dissociation of adsorbed RuO(C6H6) into adsorbed Ru(C6H6) and O on Ru(10-15) / harmonic transition-state theory on rev-vdW-DF2 (remark: this method missed its lab check on barriers; a bond is so stretched that an adsorbate may be little more than its pieces; the barrier may be too low, as DFT didn't follow the whole path) / log₁₀ of the forward rate constant kf (s⁻¹) at 200 °C: 10.0 / log₁₀ of the forward rate constant kf (s⁻¹) at 300 °C: 10.6 / log₁₀ of the forward rate constant kf (s⁻¹) at 400 °C: 11.0
reaction CH2NH* → CH2* + NH* on Si-terminated PtSi(011) (axes b < a < c) / r2SCAN+rVV10//rev-vdW-DF2 (remark: not checked against measurements; the surface itself rearranges) / energy change of the surface reaction, each species adsorbed on its own: 0.75 eV
isolated neutral O–O atom pair, pair energy minus the sum of the isolated-atom energies, lowest state found / scalar-relativistic Hartree-Fock (remark: not checked against measurements) / potential energy of interaction with the atoms 0.8 Å apart: 16.90 eV / potential energy of interaction with the atoms 0.9 Å apart: 5.658 eV / potential energy of interaction with the atoms 1 Å apart: 0.526 eV / potential energy of interaction with the atoms 1.1 Å apart: -1.333 eV
aniline adsorbed on fluorinated bixbyite In2O3(111), with 3.4 bridging F per nm², coverage 0.56 per nm², intact / r2SCAN+rVV10 (remark: not checked against measurements) / E_ads (negative for stable adsorption): -2.04 eV
amorphous SiO2 with 4.1 OH per nm², C atom (in C6H20AlN3; bonded to 3 H and N; C-N 1.49 Å; one of 4 alike) of reacted Al(NMe2)3 (turned into C6H20AlN3 (with H2 from the slab, on O)), coverage 0.69 per nm² / PBEsol ΔSCF on r2SCAN+rVV10 geometries (remark: not checked against measurements; one small patch, and a learned potential made the glass; the surface is metastable, as it has a lower form; other products may be lower) / C 1s XPS chemical shift from C bound to 3 H and one N in gas-phase Al[N(CH3)2]3: 0.72 eV
the transition state of the gas-phase protolysis Ru(C2H5)Cp(CO)2 + HN(CH3)2 → Ru(N(CH3)2)Cp(CO)2 + C2H6, singlet path / ωB97X-D3(BJ) / breaking ruthenium–carbon bond distance: 2.55 Å / MBO(Ru–C) for the breaking bond: 0.42 / breaking hydrogen–nitrogen bond distance: 1.27 Å / MBO(H–N) for the breaking bond: 0.36 / r_Ru–N (forming bond): 2.09 Å / MBO(Ru···N) for the bond being formed: 0.55
low-density a-InGaZnO4 (ρ = 4.75 g/cm³), Ga atom (bonded to 4 O; 2.76 Å from the defect) at an O vacancy holding two H (charge +2; as one H on metal and a hydroxyl; the missing O was bonded to 1 Ga and 2 Zn; nearest metals Ga at 1.8 Å, Zn at 2.5 Å, Zn at 2.8 Å, In at 3.1 Å and Ga at 3.7 Å) / r²SCAN (remark: not checked against measurements; a learned potential made the glass; without the cell's charged background, about 0.2 eV higher per unit of positive charge; with the core hole its sign may differ) / initial-state Ga 1s binding energy relative to the average for gallium in the defect-free film: 0.20 eV / initial-state chemical shift of the Ga 1s XPS binding energy from the same atom's defect-free value: 0.30 eV
Ge (No. 227), sheared along [11-2] on the (111) plane with hydrostatic pressure held at 4 GPa, remaining stresses relaxed, stress and strain referenced to the hydrostatically compressed crystal / r²SCAN / interatomic distance of the Ge-Ge neighbours stretched most by the load at 0% strain in shear: 2.419 Å / interatomic distance of the Ge-Ge neighbours stretched most by the load at 1.4% strain in shear: 2.422 Å / interatomic distance of the Ge-Ge neighbours stretched most by the load at 3.5% strain in shear: 2.427 Å / interatomic distance of the Ge-Ge neighbours stretched most by the load at 7% strain in shear: 2.435 Å / interatomic distance of the Ge-Ge neighbours stretched most by the load at 10.5% strain in shear: 2.442 Å / interatomic distance of the Ge-Ge neighbours stretched most by the load at 14% strain in shear: 2.448 Å
Sb-doped Si (Fd-3m, 7.7×10²⁰ cm⁻³, 1.56 at.% substitutional Sb), non-SOC calculation, ordered array of neutral impurities, host at its undoped r2SCAN lattice constants / TASK on r2SCAN geometries (remark: not checked against measurements) / Fermi energy measured from the bottom of the conduction band in the dopant-free host with as many added electrons and a uniform neutralizing background: 0.248 eV
Ag, substitutional Nb atom / GGA-PBEsol (remark: this method missed its lab check) / Ω_rel: 1.4 Å3 / dE_f/dε for biaxial strain in the (111) plane, tension positive: -12 meV/% / slope of defect formation energy vs. axial tensile strain, uniaxial stress in the [100] direction: -2 meV/%
bare cubic TaN(100), distorted, Si atom (in C3H9Si; bonded to 3 C, and to N of the surface) of reacted SiHMe3 (split into C3H9Si (on N) and H (on Ta)), coverage 0.65 per nm² / r2SCAN on r2SCAN+rVV10 geometries (remark: the thin slab distorts; the surface is metastable, as it has a lower form; other products may be lower) / Bader atomic charge q(Si) in the electronic ground state: 2.84 e / q_Bader(Si) with the core hole (hole charge included): 2.10 e / Bader electrons gained by the adsorbate upon core-hole creation (overestimates the charge transfer): 0.57
RuO4 adsorbed on Si(100)-(2×1), with one H on each dimer atom, coverage 0.85 per nm², reacted: split into RuO2 (on Si) and 2 × O (on Si), 2 Ru-O bonds opened / RPBE-D3//r2SCAN+rVV10 (remark: not checked against measurements; other products may be lower) / reactive adsorption energy from the gas (negative if exothermic): -5.23 eV
amorphous In-Ga-Zn oxide (In:Ga:Zn = 3:1:2), O atom (bonded to 2 In and 2 Zn; 3.64 Å from the defect) at an O vacancy (charge 0; the missing O was bonded to 4 In; nearest metals In at 1.7 Å, In at 2.1 Å, In at 2.2 Å, In at 2.4 Å and Ga at 3.4 Å) / r²SCAN (remark: such values missed their lab check; a learned potential made the glass; includes a lasting rearrangement of the glass) / nuclear quadrupole coupling constant C_Q of ¹⁷O: 2.23 MHz / EFG asymmetry parameter η: 0.36
InF2(H2O)–OIn(OH)2(H2O) + H3O⁺(aq) (In–O acid hydrolysis, In2O3 cluster model), hydrolysis reaction, 3 additional explicit waters, etchant concentration 1 mol/L / ωB97M-V/C-PCM//B3LYP-D4 (remark: this method missed its lab check; includes the metal's uptake of water; the metal may hold too few waters; forms with a further bridge, which can be much lower, were left out) / ΔGRC relative to isolated reactants (T = 25 °C): -113.3 kJ/mol / free energy change from the separate reactants to the In-O bond-breaking transition state at 25 °C: -51.4 kJ/mol / relative Gibbs energy of the post-reaction complex (25 °C, separated reactants as zero): -61.4 kJ/mol
conversion of adsorbed TiBr4 and adsorbed SiCl3 into adsorbed TiBr3 and adsorbed SiBrCl3 on Si-terminated C54-TiSi2(111) / RPBE//rev-vdW-DF2 (remark: close to its periodic image, so may depend on the cell's size; further bonds break past the saddle) / reaction barrier referenced to the separately adsorbed reactants: 1.78 eV
amorphous In-Ga oxide (In:Ga = 1:2), O atom (bonded to 3 Ga at 1.87 to 1.99 Å), defect-free, quenched sample 2 / LAK on r2SCAN geometries (remark: such values missed their lab check; a learned potential made the glass) / nuclear quadrupole coupling constant C_Q of ¹⁷O: 3.50 MHz